Simulation summary

Formula, Space group, Functional, Result
triclinic C₂₄H₃₂O₅, #1, r2SCAN + SOC, hole-band spin splitting 0.00 meV; conduction band spin-splitting energy 0.00 meV
tetragonal Tl₅Se₂I, #140, r2SCAN + SOC, hole-band spin splitting 0.00 meV; valence-band linear Rashba/Dresselhaus spin-splitting coefficient 0.00 eV Å; conduction band spin-splitting energy 0.00 meV; coefficient α of the linear-in-k spin splitting in the conduction band 0.00 eV Å
cubic LiBC₄N₄, #215, r2SCAN + SOC, hole-band spin splitting 0.00 meV; spin-orbit split-off energy of the conduction band 0.010 eV; conduction band spin-splitting energy 0.00 meV
Na2ZrGeS5, Cmc21, r2SCAN + SOC, hole-band spin splitting 0.00 meV; conduction band spin-splitting energy 0.00 meV
rhombohedral K₂TlGaF₆ (potassium thallium gallium fluoride), #148, r2SCAN + SOC, hole-band spin splitting 0.00 meV; valence-band linear Rashba/Dresselhaus spin-splitting coefficient 0.00 eV Å; conduction band spin-splitting energy 0.00 meV; coefficient α of the linear-in-k spin splitting in the conduction band 0.00 eV Å
orthorhombic ordered Sr₀.₅Ca₁.₅Si, #26, r2SCAN + SOC, hole-band spin splitting 4 meV; valence-band linear Rashba/Dresselhaus spin-splitting coefficient 0.07 eV Å; conduction band spin-splitting energy 0.00 meV
monoclinic NaH₅P₂O₆, #9, r2SCAN + SOC, hole-band spin splitting 0.00 meV; conduction band spin-splitting energy 0.00 meV
C30H30O6S2, C2, r2SCAN + SOC, hole-band spin splitting 0.00 meV; conduction band spin-splitting energy 0.00 meV
trigonal BaTaNbS₆ (barium tantalum niobium sulfide), #143, r2SCAN + SOC, hole-band spin splitting 0.00 meV; valence-band linear Rashba/Dresselhaus spin-splitting coefficient 0.06 eV Å; conduction band spin-splitting energy 12 meV; coefficient α of the linear-in-k spin splitting in the conduction band 0.13 eV Å
monoclinic K₂U₂O₇ (potassium uranium oxide), #14, r2SCAN + SOC, hole-band spin splitting 0.00 meV; valence-band linear Rashba/Dresselhaus spin-splitting coefficient 0.00 eV Å; conduction band spin-splitting energy 0.00 meV; coefficient α of the linear-in-k spin splitting in the conduction band 0.00 eV Å
rhombohedral KNaGa₂Cl₈ (potassium sodium gallium chloride), #148, r2SCAN + SOC, hole-band spin splitting 0.00 meV; valence-band linear Rashba/Dresselhaus spin-splitting coefficient 0.00 eV Å; conduction band spin-splitting energy 0.00 meV; coefficient α of the linear-in-k spin splitting in the conduction band 0.00 eV Å
monoclinic Se₃S₂, #9, r2SCAN + SOC, hole-band spin splitting 5 meV; valence-band linear Rashba/Dresselhaus spin-splitting coefficient 0.16 eV Å; conduction band spin-splitting energy 21 meV